Computed values

Within HSE, P_{i} in diamond (C) is found to have a nearest-neighbor P-C distance (charge state +1) of 1.70 angstrom, a nearest-neighbor P-C distance (charge state 0) of 1.67 angstrom and a nearest-neighbor P-C distance (charge state -1) of 1.53 angstrom.